First-principles data

r2SCAN+rVV10 gives the reaction La-O + NH3 → La-NH2 + H-O of one molecule with one La-O bond in La$_{2}$Si$_{2}$O$_{7}$ (amorphous) (representative La–O bond of 2.43 Å, attacked La 8-coordinated by O, leaving O bonded to 1 Si and 2 La at 108° and 157° to the bond, reactant complex with the molecule alongside) (remark: a learned potential made the glass; other bonds change too) a La···O separation of the attacked centre and the leaving atom of 4.14 angstrom, a d(La–N) between the attacked atom and the N from the molecule of 3.09 angstrom, a d(N_molecule–H_transferred) of 1.04 angstrom and an O···H distance (leaving atom to transferred atom) of 1.77 angstrom.